Simulation summary

[r²SCAN] MgSc₂MnO₆ (112̄0) in R3̄, thickness t = 10.5 Å: highest spin moment of any atom = 2.625 Bohr magnetons
[WC] langasite-type Ca₃Al₃Si₂NbO₁₄, Pb_Al defect, substituted fraction x = 1/6 (remark: doubtful: it includes the strain energy of another functional's geometry): substitution energy E_sub = 6.80 eV